{"formula": "clean alpha-Al2O3 (1-102)", "case": "ordered monolayer of the carboxylic acid C11H5F17O2 (R-COOH → RCOO* + H*, R = 1H,1H,2H,2H-perfluorodecyl, H* on a surface anion), areal density 2.05 nm⁻², 1-molecule supercell", "xc": "rev-vdW-DF2", "number of gauche bonds in the tails [per cell]": 1, "mean number of bonds to the surface [per molecule]": 2, "mean bond length from the molecule's O to the surface's Al [Å]": 1.92}
{"formula": "bare tetragonal SrTiO3(001), TiO2-ended", "case": "ordered monolayer of the sulfonic acid C8H18O3S (R-SO3H → RSO3* + H*, R = octyl, H* on a surface anion), areal density 4.95 nm⁻², 3-molecule supercell", "xc": "rev-vdW-DF2", "number of gauche bonds in the tails [per cell]": 0, "mean number of bonds to the surface [per molecule]": 1.33, "mean bond length from the molecule's O to the surface's Ti [Å]": 2.00}
{"formula": "bare (10-10)-oriented GaN surface", "case": "ordered monolayer of the phosphonic acid C4H11O3P (R-PO(OH)2 → RPO3H* + H*, R = butyl, H* on a surface anion), areal density 2.43 nm⁻², 2-molecule supercell", "xc": "rev-vdW-DF2", "remark": "protons moved, so the layer isn't quite the equation's product", "number of gauche bonds in the tails [per cell]": 0, "mean number of bonds to the surface [per molecule]": 2, "mean bond length from the molecule's O to the surface's Ga [Å]": 1.86}
{"formula": "bare Rh(111)", "case": "ordered monolayer of the amine C4H11N (R-NH2 → RNH2*, R = butyl), 5.36 molecules per nm², 1 per cell", "xc": "rev-vdW-DF2", "number of gauche bonds in the tails [per cell]": 0, "mean number of bonds to the surface [per molecule]": 1, "bond length from the molecule's N to the surface's Rh [Å]": 2.16}
{"formula": "bare TiC(100)", "case": "ordered monolayer of the thiol C8H18S (R-SH → RS* + ½ H2, R = octyl), 3.57 molecules per nm², 1 per cell", "xc": "rev-vdW-DF2", "number of gauche bonds in the tails [per cell]": 0, "mean number of bonds to the surface [per molecule]": 3, "bond length from the molecule's S to the surface's C [Å]": 1.81, "mean bond length from the molecule's S to the surface's Ti [Å]": 2.53}
{"formula": "bare WC(0001), ending in W", "case": "ordered monolayer of the amine C10H6F17N (R-NH2 → RNH2*, R = 1H,1H,2H,2H-perfluorodecyl), areal density 2.28 nm⁻², 1-molecule supercell", "xc": "rev-vdW-DF2", "number of gauche bonds in the tails [per cell]": 0, "mean number of bonds to the surface [per molecule]": 1, "bond length from the molecule's N to the surface's W [Å]": 2.33}
{"formula": "unpassivated (0001) face of hexagonal La2O3", "case": "ordered monolayer of the sulfonic acid C12H26O3S (R-SO3H → RSO3* + H*, R = dodecyl, H* on a surface anion), areal density 2.99 nm⁻², 2-molecule supercell", "xc": "rev-vdW-DF2", "remark": "includes a rearrangement of the surface", "number of gauche bonds in the tails [per cell]": 0, "mean number of bonds to the surface [per molecule]": 5, "mean bond length from the molecule's O to the surface's La [Å]": 2.91}
{"formula": "bare wurtzite ZnO(10-10)", "case": "ordered monolayer of the sulfonic acid C8H18O3S (R-SO3H → RSO3* + H*, R = octyl, H* on a surface anion), 3.98 molecules per nm², 2 per cell", "xc": "rev-vdW-DF2", "number of gauche bonds in the tails [per cell]": 0, "mean number of bonds to the surface [per molecule]": 1.5, "mean bond length from the molecule's O to the surface's Zn [Å]": 1.99}